First-principles data

Calculations on monoclinic Ba2Cu(BO3)2 (space group C2/m) with r2SCAN+U yield a principal component of the electric field gradient at the barium site of 11.1 ×10²¹ V/m², an asymmetry parameter of the electric field gradient at Ba of 0.12, an absolute value of the nuclear quadrupole coupling constant of barium of 63.3 MHz, a max. NQR freq. (Ba) of 31.7 MHz, a principal component of the electric field gradient at the copper site of -6.05 ×10²¹ V/m² and an asymmetry parameter of the electric field gradient at Cu of 0.16.
Calculations on monoclinic Ba5GeBr5 (space group C2/m) with r2SCAN+rVV10 yield a principal component of the electric field gradient at the germanium site of 3.45 ×10²¹ V/m², an asymmetry parameter of the electric field gradient at Ge of 0.69, an absolute value of the nuclear quadrupole coupling constant of germanium of 16.4 MHz and a max. NQR freq. (Ge) of 2.62 MHz.
Calculations on rhombohedral Y8PSe3S4 (space group R-3m) with r2SCAN yield a principal component of the electric field gradient at the phosphorus site of -0.02 ×10²¹ V/m², a principal component of the electric field gradient at the selenium site of 1.52 ×10²¹ V/m² and an asymmetry parameter of the electric field gradient at Se of 0.26.
Calculations on monoclinic CsZnFe2Cl8 (space group C2/m) with r2SCAN+U+rVV10 yield a principal component of the electric field gradient at the cesium site of -7.15 ×10²¹ V/m², an asymmetry parameter of the electric field gradient at Cs of 0.76, an absolute value of the nuclear quadrupole coupling constant of cesium of 0.593 MHz, a max. NQR freq. (Cs) of 0.119 MHz, a principal component of the electric field gradient at the zinc site of -1.78 ×10²¹ V/m² and an asymmetry parameter of the electric field gradient at Zn of 0.40.
With r2SCAN, we obtain for Cu3CrTe3S (space group R3m) a principal component of the electric field gradient at the copper site of -2.50 ×10²¹ V/m², an asymmetry parameter of the electric field gradient at Cu of 0.14, an absolute value of the nuclear quadrupole coupling constant of copper of 13.3 MHz, a max. NQR freq. (Cu) of 6.68 MHz, a principal component of the electric field gradient at the chromium site of -1.09 ×10²¹ V/m² and an asymmetry parameter of the electric field gradient at Cr of 0.85.
Calculations on RaSrPdO2F2 (space group I4mm) with r2SCAN yield a principal component of the electric field gradient at the radium site of -36.0 ×10²¹ V/m², an asymmetry parameter of the electric field gradient at Ra of 0.00, a principal component of the electric field gradient at the strontium site of -0.87 ×10²¹ V/m², an asymmetry parameter of the electric field gradient at Sr of 0.00, an absolute value of the nuclear quadrupole coupling constant of strontium of 6.38 MHz and a max. NQR freq. (Sr) of 1.06 MHz.
Calculations on YNb2N4 (space group Cmcm) with r2SCAN yield a principal component of the electric field gradient at the yttrium site of 8.26 ×10²¹ V/m², an asymmetry parameter of the electric field gradient at Y of 0.46, a principal component of the electric field gradient at the niobium site of -5.60 ×10²¹ V/m², an asymmetry parameter of the electric field gradient at Nb of 0.05, an absolute value of the nuclear quadrupole coupling constant of niobium of 43.3 MHz and a max. NQR freq. (Nb) of 7.21 MHz.
Calculations on monoclinic Hf2RhGa3 (space group Cm) with r2SCAN yield a principal component of the electric field gradient at the rhodium site of 4.80 ×10²¹ V/m² and an asymmetry parameter of the electric field gradient at Rh of 0.82.
With r2SCAN+U+rVV10, we obtain for Na3Li3MnBr8 (space group R-3m) a principal component of the electric field gradient at the sodium site of -0.22 ×10²¹ V/m², an asymmetry parameter of the electric field gradient at Na of 0.11, an absolute value of the nuclear quadrupole coupling constant of sodium of 0.544 MHz, a max. NQR freq. (Na) of 0.272 MHz, a principal component of the electric field gradient at the lithium site of 0.00 ×10²¹ V/m² and a principal component of the electric field gradient at the manganese site of 0.42 ×10²¹ V/m².
Calculations on orthorhombic TlMnScTe3 (space group Cmcm) with r2SCAN+rVV10 yield a principal component of the electric field gradient at the scandium site of 1.48 ×10²¹ V/m², an asymmetry parameter of the electric field gradient at Sc of 0.23, an absolute value of the nuclear quadrupole coupling constant of scandium of 7.86 MHz and a max. NQR freq. (Sc) of 1.68 MHz.
Calculations on hexagonal SrRh6Ge4 (space group P-6m2) with r2SCAN yield a principal component of the electric field gradient at the strontium site of -2.32 ×10²¹ V/m², an asymmetry parameter of the electric field gradient at Sr of 0.00, an absolute value of the nuclear quadrupole coupling constant of strontium of 17.1 MHz and a max. NQR freq. (Sr) of 2.85 MHz.
Calculations on tetragonal ordered Hf0.2Ti0.8Rh (space group P4/mmm) with r2SCAN yield a principal component of the electric field gradient at the hafnium site of -14.2 ×10²¹ V/m², an asymmetry parameter of the electric field gradient at Hf of 0.00, an absolute value of the nuclear quadrupole coupling constant of hafnium of 1158 MHz and a max. NQR freq. (Hf) of 248 MHz.
With r2SCAN, we obtain for tetragonal Y4CuSe3 (space group I4/mmm) a principal component of the electric field gradient at the copper site of 2.61 ×10²¹ V/m², an asymmetry parameter of the electric field gradient at Cu of 0.00, an absolute value of the nuclear quadrupole coupling constant of copper of 13.9 MHz and a max. NQR freq. (Cu) of 6.94 MHz.
Calculations on PdSiSb (space group P21/c) with r2SCAN yield a principal component of the electric field gradient at the antimony site of 9.69 ×10²¹ V/m², an asymmetry parameter of the electric field gradient at Sb of 0.53, an absolute value of the nuclear quadrupole coupling constant of antimony of 127 MHz and a max. NQR freq. (Sb) of 36.4 MHz.
Calculations on orthorhombic GdSn2 (space group Cmcm) with r2SCAN yield a principal component of the electric field gradient at the gadolinium site of -1.80 ×10²¹ V/m², an asymmetry parameter of the electric field gradient at Gd of 0.21, an absolute value of the nuclear quadrupole coupling constant of gadolinium of 55.2 MHz and a max. NQR freq. (Gd) of 27.8 MHz.
Calculations on monoclinic SrY2Ni4Ga2 (space group C2/m) with r2SCAN yield a principal component of the electric field gradient at the gallium site of 9.48 ×10²¹ V/m², an asymmetry parameter of the electric field gradient at Ga of 0.27, an absolute value of the nuclear quadrupole coupling constant of gallium of 39.2 MHz and a max. NQR freq. (Ga) of 19.8 MHz.